Q: What does B3LYP-D4/C-PCM with no outer waters give for [Zr(C₆H₅O₇)(OH)₂(H₂O)₂]⁻(aq) (capped octahedral, singlet, ligand bound by 1 alcohol O and 2 carboxyl O, protonated at carboxyl O; ligand, in any protonation state: citrate)?
A: The Zr–ligand alcohol O bond length is 2.080 Å, the shortest Zr–O(carboxyl) bond length is 2.209 Å, the longest bonded Zr–O(carboxy) distance is 2.266 Å, the minimum zirconium–oxygen bond length to an OH ligand is 2.033 Å, the length of the longest zirconium–hydroxide bond is 2.039 Å and the d_min(Zr–OH2) is 2.329 Å.